tetragonal Pt14RhW in No. 123, neutral Pt vacancy (site 1 of 5), 32-atom cell by HISS → density of states within about 0.4 eV of the Fermi level 0.819 states/eV per atom
orthorhombic LiO3Ru in No. 62 by MACE-MPA-0 (machine-learned potential) → volume 9.8 Å³/atom